First-principles data

PBEsol predicts that TaS4 [P4/mcc, tetragonal] has a bulk modulus K of 75 GPa.